We ran LDA on Ti3Pt2PdIn2Al in Amm2 (remark: doubtful: it includes the strain energy of another functional's geometry) and found that its formation enthalpy is -0.68 eV per atom.
We ran r²SCAN-L on FeV2 in P-3m1, No. 164 and found that its formation enthalpy is -0.12 eV per atom.
We ran PBEsol on ordered Cd0.25Hg0.75Te in Amm2, No. 38 and found that its formation enthalpy is -0.16 eV per atom.
We ran LDA on Cd6S2Te3Se in Cm (remark: doubtful: it includes the strain energy of another functional's geometry) and found that its formation enthalpy is -0.46 eV per atom.